Computed values

Calculations on gas-phase abstraction from AlF3 by SiH3 to form AlF2 and SiH3F with CCSD(T)//ωB97X-D3(BJ) (remark: the same calculation in ωB97M-V missed its lab check on activation energies; the saddle lies below the separated products) yield an activation enthalpy at 298 K (from separated reactants, doublet path) of 19.2 kJ/mol.
With r2SCAN-D4//PBE0-D3(BJ), we obtain for the gas-phase reaction WOBr4 + SiH4 → W(O)HBr3 + SiH3Br (remark: not checked against measurements) an activation enthalpy at 298 K (one step, from separated reactants) of 75.7 kJ/mol.
With CCSD(T)//ωB97X-D3(BJ), we obtain for the gas-phase oxidative addition CoCp(CO) + CH4 → CoH(CH3)Cp(CO) (remark: the same calculation in ωB97M-V missed its lab check on activation energies; its basis overbinds saddles with such heavy atoms, so the barrier is probably too low) an activation enthalpy at 298 K (from separated reactants, singlet path) of 19.6 kJ/mol.
Calculations on the gas-phase reaction InCl2(NHEt) → InCl2(NH2) + C2H4 with PBE0-D3(BJ)//ωB97M-V (remark: not checked against measurements) yield an activation enthalpy at 298 K (one step) of 253.7 kJ/mol.
With r2SCAN-D4//ωB97X-D3(BJ), we obtain for the gas-phase silylation TiI4 + SiH2Cl2 → Ti(SiHCl2)I3 + HI (remark: not checked against measurements) an activation enthalpy at 298 K (from separated reactants, singlet path) of 196.9 kJ/mol.
With ωB97M-V//ωB97X-D3(BJ), we obtain for the gas-phase reaction SiCl3(CH2CH2CH3) + cyclo[CH2SiH2CH2SiH2] → SiCl2(CH2CH2CH3)(CH2SiH2CH2SiH2Cl) (second reactant: a molecular model of a carbosilane ring of two Si; surface modeled: a low-k organosilicate) (remark: not checked against measurements) an activation enthalpy at 298 K (from separated reactants, singlet path) of 170.2 kJ/mol.
Calculations on the gas-phase reaction NbBr5 + H2O → NbBr4(OH) + HBr with ωB97M-V//PBE0-D3(BJ) (remark: not checked against measurements; the barrier from the reactants' complex may be much higher) yield an activation enthalpy at 298 K (one step, from separated reactants) of 17.9 kJ/mol, a Gibbs energy of activation at 298 K and 1 bar (one step, from separated reactants) of 61 kJ/mol, a Gibbs energy of activation at 500 K and 1 bar (one step, from separated reactants) of 91 kJ/mol and a Gibbs energy of activation at 700 K and 1 bar (one step, from separated reactants) of 120 kJ/mol.
With ωB97M-V//ωB97X-D3(BJ), we obtain for the gas-phase insertion SiH(N(CH3)2)3 + SiH2 → CH3N(CH3)Si(N(CH3)2)(SiH3)N(CH3)CH3 (remark: this method missed its lab check on activation energies) an activation enthalpy at 298 K (from separated reactants, singlet path) of -67.5 kJ/mol.
With ωB97M(2)//PBE0-D3(BJ), we obtain for the gas-phase reaction Ga(OtBu)3 → Ga(OH)(OtBu)2 + Me2C=CH2 (remark: not checked against measurements) an activation enthalpy at 298 K (one step) of 244.7 kJ/mol.
Calculations on the gas-phase reaction Ru(EtCp)2 + HF → Ru(EtCp)F + EtCpH with PBE0-D3(BJ) (remark: not checked against measurements; the saddle lies below the separated products; the barrier from the reactants' complex may be much higher) yield an activation enthalpy at 298 K (one step, from separated reactants) of 165.2 kJ/mol and an activation entropy at 298 K and 1 bar (one step, from separated reactants) of -122 J/(mol K).
Calculations on the gas-phase ligand exchange TaI5 + SiH2Cl2 → TaHI4 + SiHCl2I with PW6B95-D3(BJ)//ωB97X-D3(BJ) (remark: not checked against measurements) yield an activation enthalpy at 298 K (from separated reactants, singlet path) of 48.5 kJ/mol.
With PBE0-D3(BJ)//ωB97X-D3(BJ), we obtain for the gas-phase reaction CH3CH2SH + Si(OCH3)(OSiH3)3 → Si(OH)(OSiH3)3 + CH3CH2SCH3 (second reactant: a molecular model of a methoxy group; surface modeled: silica) (remark: not checked against measurements) an activation enthalpy at 298 K (from separated reactants, singlet path) of 263.2 kJ/mol.
With CCSD(T)//PBE0-D3(BJ), we obtain for the gas-phase reaction AlEt3 + H2S → AlEt2(SH) + C2H6 (remark: not checked against measurements; the barrier from the reactants' complex may be much higher) an activation enthalpy at 298 K (one step, from separated reactants) of 12.6 kJ/mol.
With ωB97M(2)//PBE0-D3(BJ), we obtain for the gas-phase reaction GeMe3(OMe) → GeHMe3 + HCHO (remark: not checked against measurements) an activation enthalpy at 298 K (one step) of 272.3 kJ/mol.
With ωB97M-V//ωB97X-D3(BJ), we obtain for the gas-phase silylation Nb(N(CH3)2)5 + SiH4 → Nb(N(CH3)2)4(SiH3) + HN(CH3)2 (remark: not checked against measurements) an activation enthalpy at 298 K (from separated reactants, singlet path) of 128.5 kJ/mol.
Calculations on the gas-phase reaction MoCl5 + Si(CH3)(OSiH3)3 → Mo(CH3)Cl4 + SiCl(OSiH3)3 (second reactant: a molecular model of a methyl; surface modeled: a low-k organosilicate) with PW6B95-D3(BJ)//ωB97X-D3(BJ) (remark: not checked against measurements) yield an activation enthalpy at 298 K (from separated reactants, doublet path) of 133.2 kJ/mol.
Calculations on the gas-phase reaction Al(CH3)3 + Si(OH)(CH3)(OSiH3)2 → Al(OSi(CH3)(OSiH3)2)(CH3)2 + CH4 (second reactant: a molecular model of a silanol beside a methyl; surface modeled: a low-k organosilicate) with r2SCAN-D4//ωB97X-D3(BJ) (remark: not checked against measurements) yield an activation enthalpy at 298 K (from separated reactants, singlet path) of -47.1 kJ/mol.
Calculations on the gas-phase proton-transfer reaction MoO2Br2 + H2O2 → MoO2(OOH)Br + HBr with PW6B95-D3(BJ)//ωB97X-D3(BJ) (remark: the same calculation in ωB97M-V missed its lab check on activation energies) yield an activation enthalpy at 298 K (from separated reactants, singlet path) of 44.2 kJ/mol.
Calculations on the gas-phase reaction NiCp2 + NH3 → NiCp(NH2) + CpH with ωB97M(2)//PBE0-D3(BJ) (remark: not checked against measurements; the barrier from the reactants' complex may be much higher) yield an activation enthalpy at 298 K (one step, from separated reactants) of 168.4 kJ/mol.
With ωB97M-V//PBE0-D3(BJ), we obtain for the gas-phase reaction GeH3(SiH3) → GeH2 + SiH4 (remark: this method missed its lab check; the saddle lies below the separated products) an activation enthalpy at 298 K (one step) of 149.5 kJ/mol, a Gibbs energy of activation at 298 K and 1 bar (one step) of 147 kJ/mol, a Gibbs energy of activation at 500 K and 1 bar (one step) of 146 kJ/mol and a Gibbs energy of activation at 700 K and 1 bar (one step) of 146 kJ/mol.
Calculations on the gas-phase oxidative addition Ir(acac)(CO) + N2H4 → Ir(acac)(NH2)2(CO) (acac: acetylacetonate) with PW6B95-D3(BJ)//ωB97X-D3(BJ) (remark: the same calculation in ωB97M-V missed its lab check on activation energies; spin-contaminated) yield an activation enthalpy at 298 K (from separated reactants, singlet path) of 2.7 kJ/mol.
With CCSD(T)//PBE0-D3(BJ), we obtain for the gas-phase reaction CH3NHCH2CH2N(CH3)CH3 → CH3N(CH3)CHCH2 + CH3NH2 (remark: the same calculation in ωB97M-V missed its lab check on main-group barriers) an activation enthalpy at 298 K (one step) of 265.9 kJ/mol.
Calculations on the gas-phase reaction AlH2(NiPr2) → AlH2(NHiPr) + propene with r2SCAN-D4//PBE0-D3(BJ) (remark: not checked against measurements) yield an activation enthalpy at 298 K (one step) of 277.9 kJ/mol.
With ωB97M(2)//PBE0-D3(BJ), we obtain for the gas-phase reaction WO2Br2 + SiH4 → WO2HBr + SiH3Br (remark: not checked against measurements) an activation enthalpy at 298 K (one step, from separated reactants) of 108.4 kJ/mol.